Calculated properties

| Formula | Symmetry | System | Theory | Energy of formation [eV per atom] |
|---|---|---|---|---|
| Mg₀.₃₆₄Hg₀.₆₃₆S | F4̄3m | statistically disordered mixed crystal | r2SCAN+rVV10 | -0.7 |
| Cu2ZnSn0.125Ge0.875S4 | I-4 | random alloy | DFT (r2SCAN) | -0.6 |
| ordered Cd₀.₅Zn₀.₅Te | P4̄m2 | - | r2SCAN+rVV10 | -0.5 |
| Sn₀.₀₅₇Zn₀.₉₄₃Se | F4̄3m | statistically disordered mixed crystal | DFT (r2SCAN) | -0.8 |
| AgSnTeSe | R-3m | - | r2SCAN+rVV10 | -0.2 |
| Ti0.25Sc0.75Au4 | I4/m | random alloy | DFT (r2SCAN) | -0.5 |
| CaIrF6 | C2/m | - | r2SCAN+rVV10 | -2.6 |
| Ca₀.₅Ba₀.₅Al₄ | I4/mmm | statistically disordered mixed crystal | DFT (r2SCAN) | -0.2 |